HSE06 hybrid DFT run on As_In near the HfO2/In-terminated InAs(001) interface, 0.9 Å deep in InAs from its bottom cation-terminated (001) interface with HfO2 (interface 2), site with 2 As and 2 O nearest neighbors (remark: one site in one model; shallow levels aren't counted) finished: charge state with the lowest formation energy at every Fermi level in the InAs gap = 2 e
r2SCAN meta-GGA run on interstitial H near the interface of Al2O3 on In-terminated InAs(001), 7.1 Å into the InAs from interface 1, the upper cation-terminated (001) face of InAs against Al2O3, bonded to 1 As at charge +1, bonded to 1 In at charge -1 (remark: one site in one model; shallow levels aren't counted) finished: charge state with the lowest formation energy at every Fermi level in the InAs gap = 1 e